Calculated properties

BaPd2GaSb(100) [P4/nmm, No. 129], d_slab = 4.6 Å | HSE06 hybrid DFT (remark: doubtful: it includes the strain energy of another functional's geometry) | specific surface energy: 0.65 J/m2
MgHfSn2(10-10) [R-3m, No. 166], d_slab = 5.7 Å | optB86b-vdW (remark: doubtful: it includes the strain energy of another functional's geometry) | specific surface energy: 1.02 J/m2
MnFe2Co3(100) [Cmmm, No. 65], d_slab = 8.3 Å | HSE06 hybrid DFT (remark: doubtful: it includes the strain energy of another functional's geometry) | specific surface energy: 1.96 J/m2
cementite-type Cr3C(010), d_slab = 13.2 Å | HSE12s (remark: doubtful: it includes the strain energy of another functional's geometry) | specific surface energy: 3.69 J/m2
MgRuCoSi(110) [F-43m, No. 216], d_slab = 10.3 Å | HISS (remark: doubtful: it includes the strain energy of another functional's geometry) | specific surface energy: 2.16 J/m2
Ba2IrNiZn6(11-20) [R-3m, No. 166], d_slab = 13.2 Å | vdW-DF3-opt1 (remark: doubtful: it includes the strain energy of another functional's geometry) | specific surface energy: 1.06 J/m2
Ta3Se4(0001) [P6_3/m, No. 176], d_slab = 8.5 Å | DFT (PBEsol) | specific surface energy: 1.15 J/m2
Ca2Nb2O7 [C2/m], (110) surface, 10.9 Å film | r2SCAN meta-GGA | specific surface energy: 0.79 J/m2
Ti2VSi2Ge(100) [Cmmm, No. 65], d_slab = 10.6 Å | HSE06 hybrid DFT (remark: doubtful: it includes the strain energy of another functional's geometry) | specific surface energy: 1.61 J/m2
BaNiGa2(10-10) [R-3m, No. 166], d_slab = 6.0 Å | WC (remark: doubtful: it includes the strain energy of another functional's geometry) | specific surface energy: 1.18 J/m2
LaBiO4 [C2/c], (001) surface, 10.3 Å film | DFT (PBEsol) | specific surface energy: 0.96 J/m2
YRh2GaSi [P4/nmm], (100) surface, 8.1 Å film | PET-OMat-S (machine-learned potential) | specific surface energy: 1.40 J/m2
Hf2ZrIn3(010) [Cmmm, No. 65], d_slab = 19.7 Å | WC (remark: doubtful: it includes the strain energy of another functional's geometry) | specific surface energy: 1.48 J/m2
MoNi2 [P6/mmm], (11-20) surface, 10.1 Å film | r2SCAN meta-GGA | specific surface energy: 2.89 J/m2
Hf2Sn(100) [I4/mcm, No. 140], d_slab = 13.6 Å | PET-OMAD-S (machine-learned potential) | specific surface energy: 2.02 J/m2
Pd3In2As(100) [Cmc2_1, No. 36], d_slab = 5.8 Å | PET-OMat-S (machine-learned potential) (remark: doubtful: the cells may differ in a second way, such as a distortion that only some of them made, so their differences needn't come from the stated change) | specific surface energy: 0.80 J/m2
Rb3Li2I5 [Immm], (010) surface, 6.1 Å film | HSE06 hybrid DFT | specific surface energy: 0.08 J/m2
Mn2Pd3 [I4/mmm], (001) surface, 15.5 Å film | r2SCAN meta-GGA (remark: not the ground state) | specific surface energy: 1.44 J/m2
TlTaSe3(010) [Pnma, No. 62], d_slab = 7.2 Å | DFT (PBEsol) | specific surface energy: 0.24 J/m2
Hf3Ti2C2N3(010) [Imm2, No. 44], d_slab = 6.7 Å | HSE12 (remark: doubtful: it includes the strain energy of another functional's geometry) | specific surface energy: 1.61 J/m2
BaCuAs(001) [P2_13, No. 198], d_slab = 6.6 Å | DFT (PBEsol) | specific surface energy: 0.68 J/m2
Ba4TeI4 [C2/m], (010) surface, 4.9 Å film | HSE06 hybrid DFT (remark: doubtful: it includes the strain energy of another functional's geometry) | specific surface energy: 0.28 J/m2
KNi2Sb2P2(100) [Immm, No. 71], d_slab = 9.4 Å | DFT-LDA (remark: doubtful: it includes the strain energy of another functional's geometry) | specific surface energy: 0.97 J/m2
Sc6Se5S(010) [C2/m, No. 12], d_slab = 11.4 Å | DFT-LDA (remark: doubtful: it includes the strain energy of another functional's geometry) | specific surface energy: 1.01 J/m2
PdSn [P63/mmc], (10-10) surface, 7.1 Å film | DFT (PBEsol) | specific surface energy: 1.04 J/m2
BaIn3Bi(100) [I4mm, No. 107], d_slab = 7.3 Å | HSE06 hybrid DFT (remark: doubtful: it includes the strain energy of another functional's geometry) | specific surface energy: 0.36 J/m2
Ti4Ga5Sn [P4/m], (110) surface, 17.9 Å film | DFT-LDA (remark: doubtful: it includes the strain energy of another functional's geometry) | specific surface energy: 2.13 J/m2
ordered MgZr0.5Ti0.5(110) [P4mm, No. 99], d_slab = 4.2 Å | r²SCAN+D3(BJ) | specific surface energy: 1.46 J/m2
Fe6Co2N(101) [I4/mmm, No. 139], d_slab = 12.3 Å | MACE-MPA-0 (machine-learned potential) | specific surface energy: 2.46 J/m2
TaVSi(100) [P4/nmm, No. 129], d_slab = 15.8 Å | DFT (PBEsol) | specific surface energy: 3.05 J/m2
Ti3Ru3Ni2Al2(010) [Amm2, No. 38], d_slab = 6.2 Å | HSEsol (remark: doubtful: it includes the strain energy of another functional's geometry) | specific surface energy: 2.62 J/m2
Ti6TaIn5(010) [Cmmm, No. 65], d_slab = 13.1 Å | DFT (PBEsol) | specific surface energy: 1.40 J/m2